Calculated properties

When an O atom (bonded to 2 Ga and 1 Zn at 1.83 to 1.95 Å) (the higher in coupling of 2 such) in amorphous gallium zinc oxide with an atomic Ga:Zn ratio of 1:1 (pristine structure from quench run 3) is calculated with LAK on r2SCAN geometries (remark: such values missed their lab check; a learned potential made the glass), the quadrupole coupling C_Q of ¹⁷O is 4.69 MHz. We ran LAK on r2SCAN geometries on an O atom (bonded to 1 Ga and 3 Zn; 2.93 Å from the defect) at an O vacancy (charge 0; the missing O was bonded to 4 Zn; nearest metals Zn at 1.7 Å, Zn at 1.8 Å, Zn at 2.0 Å, Zn at 3.1 Å and Zn at 3.3 Å) in amorphous Ga-Zn oxide (Ga:Zn = 1:2) (remark: such values missed their lab check; a learned potential made the glass) and found that its quadrupole coupling C_Q of ¹⁷O is 4.00 MHz. We ran HSE06 on r2SCAN geometries on an O atom (bonded to 3 In; 3.34 Å from the defect) at interstitial H (charge -1; as a hydroxyl; nearest metals In at 2.4 Å, In at 2.6 Å, In at 2.6 Å, In at 2.9 Å and In at 2.9 Å) in amorphous In₂O₃ (remark: such values missed their lab check; a learned potential made the glass; it may ionize in a larger cell; metals trap two of the electrons, and in HSE06 such forms are almost never as stable as charge +1; includes a lasting rearrangement of the glass) and found that its quadrupole coupling C_Q of ¹⁷O is 4.48 MHz. We ran DFT-r2SCAN on an O atom (of a hydroxyl; neighbours Zn at 1.98 Å (which has 3 O), Zn at 2.00 Å (4 O); H at 0.977 Å; 0.98 Å from the defect) at interstitial H (charge -1; as a hydroxyl; nearest metals Zn at 2.2 Å, Zn at 2.5 Å, Ga at 2.5 Å, Ga at 2.7 Å and Ga at 2.7 Å) in amorphous Ga-Zn oxide (Ga:Zn = 2:1) (remark: such values missed their lab check; a learned potential made the glass; the structure isn't a minimum in HSE06; metals trap two of the electrons; includes a lasting rearrangement of the glass) and found that its quadrupole coupling C_Q of ¹⁷O is -5.96 MHz and its field-gradient asymmetry η is 0.57. We ran LAK on r2SCAN geometries on an O atom (bonded to 3 In and 1 Ga; 3.01 Å from the defect) at an O vacancy (charge 0; the missing O was bonded to 2 In and 2 Ga; nearest metals Ga at 1.7 Å, In at 2.3 Å, Ga at 2.4 Å, In at 2.5 Å and Ga at 3.5 Å) in amorphous indium gallium oxide with an atomic In:Ga ratio of 3:1 (remark: such values missed their lab check; a learned potential made the glass; the structure isn't a minimum in HSE06; it may ionize in a larger cell) and found that its quadrupole coupling C_Q of ¹⁷O is -3.73 MHz. We ran DFT-r2SCAN on an O atom (bonded to 1 Ga and 2 Zn; 3.56 Å from the defect) at interstitial H (charge -1; as H on metal; nearest metals In at 1.8 Å, In at 1.9 Å, Zn at 3.0 Å, In at 3.2 Å and Ga at 3.2 Å) in amorphous indium gallium zinc oxide with an atomic ratio of In:Ga:Zn = 3:2:1 (remark: such values missed their lab check; a learned potential made the glass; usually not the lowest form at this charge; includes a lasting rearrangement of the glass) and found that its quadrupole coupling C_Q of ¹⁷O is 4.48 MHz and its field-gradient asymmetry η is 0.82. When an O atom (bonded to 1 In, 1 Ga and 1 Zn; to 1 In, 2 Ga and 1 Zn without the defect; 3.85 Å from the defect) at interstitial H (charge -1; as a hydroxyl; nearest metals Ga at 2.5 Å, In at 2.7 Å, In at 2.8 Å, In at 3.2 Å and Ga at 3.2 Å) in amorphous In-Ga-Zn oxide (In:Ga:Zn = 1:4:1) is calculated with DFT-r2SCAN (remark: such values missed their lab check; a learned potential made the glass; metals trap two of the electrons, and in HSE06 such forms are almost never as stable as charge +1; the sign means little, as η is near 1), the quadrupole coupling C_Q of ¹⁷O is 4.81 MHz and the field-gradient asymmetry η is 0.96. When an O atom (bonded to 3 Ga; 3.91 Å from the defect) at an O vacancy with one H 2.3 Å away (charge -1; as H on metal; the missing O was bonded to 1 In and 3 Ga; the metals nearest to the vacant site are Ga at 1.6 Å, Ga at 1.7 Å, Ga at 2.3 Å, In at 2.7 Å and Ga at 3.3 Å) in amorphous In-Ga oxide (In:Ga = 1:2) is calculated with LAK on r2SCAN geometries (remark: such values missed their lab check; a learned potential made the glass; metals trap two of the electrons, and in HSE06 such forms are almost never as stable as charge +1), the quadrupole coupling C_Q of ¹⁷O is 5.22 MHz. When an O atom (bonded to 3 Ga; 2.81 Å from the defect) at an O vacancy holding two H (charge +2; as one H on metal and a hydroxyl; the missing O was bonded to 1 In and 2 Ga; nearest metals Ga at 1.9 Å, In at 1.9 Å, Ga at 3.1 Å, Ga at 3.2 Å and Ga at 3.6 Å) in amorphous indium gallium zinc oxide with an atomic ratio of In:Ga:Zn = 2:3:1 is calculated with LAK on r2SCAN geometries (remark: such values missed their lab check; a learned potential made the glass; includes a lasting rearrangement of the glass), the quadrupole coupling C_Q of ¹⁷O is -1.95 MHz. We ran DFT-r2SCAN on an O atom (bonded to 2 In and 1 Ga; 3.73 Å from the defect) at interstitial H (charge +1; as a hydroxyl; nearest metals Zn at 2.3 Å, Ga at 2.5 Å, Ga at 2.6 Å, In at 2.6 Å and In at 2.9 Å) in amorphous In-Ga-Zn oxide (In:Ga:Zn = 2:1:3) (remark: such values missed their lab check; a learned potential made the glass) and found that its quadrupole coupling C_Q of ¹⁷O is 4.12 MHz and its field-gradient asymmetry η is 0.66. When an O atom (of a hydroxyl; neighbours Ga at 1.89 Å (which has 4 O), Ga at 1.90 Å (4 O); H at 1.018 Å; 1.02 Å from the defect) at interstitial H (charge +1; as a hydroxyl; nearest metals Ga at 2.3 Å, Ga at 2.5 Å, Ga at 2.6 Å, Ga at 3.0 Å and Ga at 3.2 Å) in amorphous indium gallium oxide with an atomic In:Ga ratio of 1:5 is calculated with DFT-r2SCAN (remark: such values missed their lab check; a learned potential made the glass), the quadrupole coupling C_Q of ¹⁷O is 6.47 MHz and the field-gradient asymmetry η is 0.31. When an O atom (bonded to 1 In and 2 Zn; 2.99 Å from the defect) at an O vacancy with one H 3.0 Å away (charge -1; as H on metal; the missing O was bonded to 1 In and 3 Zn; the metals nearest to the vacant site are Zn at 1.4 Å, Zn at 1.5 Å, In at 2.1 Å, Zn at 2.5 Å and Zn at 3.2 Å) in amorphous indium zinc oxide with an atomic In:Zn ratio of 1:3 is calculated with DFT-r2SCAN (remark: such values missed their lab check; a learned potential made the glass; it may ionize in a larger cell; metals trap two of the electrons, and in HSE06 such forms are almost never as stable as charge +1), the quadrupole coupling C_Q of ¹⁷O is 3.33 MHz and the field-gradient asymmetry η is 0.62.